First-principles data

## hexagonal SrRhAs (P6₃/mmc, No. 194)
SCAN results
density of states N(E) averaged over approximately EF ± 0.4 eV: 0.743 states/eV per atom

## hexagonal SrBi₂O₆ (P6₃/mcm, No. 193), neutral Bi-site vacancy, 36-atom host supercell, chemical potentials taken from the elemental phases
HSE06 hybrid DFT results
remark: doubtful: it includes the strain energy of another functional's geometry
formation energy: 10.5 eV

## monoclinic ordered Ta₀.₈₇₅Nb₀.₁₂₅C (P2/m, No. 10), substitutional Si impurity at the C site (site 4 of 4), 1 in every 16 substituted
HSE06 hybrid DFT results
substitution energy: 3.9 eV

## Ca5TaN4F2 (Amm2), neutral N interstitial, 36-atom cell
r2SCAN meta-GGA results
density of states N(E) averaged over approximately EF ± 0.4 eV: 0.000 states/eV per atom